{"formula": "the reaction cyclo[C(CHC)CH(O)CHCCH]* → CHCCHCH(O)CCHC* on Rh(100)", "xc": "rev-vdW-DF2", "C···C distance in the TS, breaking bond [angstrom]": 1.93, "absolute value of the transition-state imaginary frequency, frozen slab [cm⁻¹]": 517, "net adsorbate charge at the transition state from Bader analysis [e]": -1.15, "zero-point energy correction to the forward activation energy [eV]": -0.05}